Calculated properties

r²SCAN+rVV10 run on Rb3Nb2AsSe11 (No. 9) finished: theoretical energy band gap = 1.4 eV
r²SCAN+U run on Ba2CrNpO6 (No. 225) finished: maximum magnetic moment on an individual atom = 2.45 μB, saturation magnetic polarisation Js = 0.08 T, energy of the lowest non-ferromagnetic order relative to the ferromagnetic state = -26 meV per magnetic atom